{"compound": "FeMoF6", "space_group": "Imma", "method": "r2SCAN+U", "average volume per atom [Å3/atom]": 19.1}
{"compound": "VWN2", "space_group": "P63/mmc, #194", "method": "r2SCAN", "density ρ [g/cc]": 11.25, "energy relative to competing phases [meV/atom]": 26, "E_coh [eV per atom]": 6.44, "Fermi-level density of states [per eV per atom]": 0.13}
{"compound": "Fr2CsScBr6", "space_group": "Fm-3m, #225", "method": "G₀W₀@r2SCAN (with r2SCAN's spin-orbit coupling added)", "theoretical direct bandgap Eg,dir (G0W0 with SOC) [eV]": 6.48, "theoretical offset of the smallest direct gap above the band gap in G0W0 with SOC [eV]": 0.07}
{"compound": "PtRuP2S2", "space_group": "P21", "method": "PBE", "density ρ [g/cc]": 7.48, "energy relative to competing phases [meV/atom]": 5, "E_coh [eV per atom]": 4.87}
{"compound": "CsMnI3", "space_group": "P63/mmc", "method": "r2SCAN+U", "ΔHf [eV per atom]": -1.26}
{"compound": "SmScAs", "space_group": "P4/nmm, #129", "method": "PBE", "remark": "4f moments left out", "net spin moment [μB/atom]": 0.00}
{"compound": "LuCrF5", "space_group": "C2/c, #15", "method": "r2SCAN+U+rVV10", "remark": "the magnetic order is undecided", "net spin moment [μB/atom]": 0.57}
{"compound": "LiMn3CrTe5", "space_group": "C2/m", "method": "r2SCAN", "ΔHf [eV per atom]": -0.60}